First-principles data

Au3HPd in #123 by DFT (PBEsol) -> K_0 182 GPa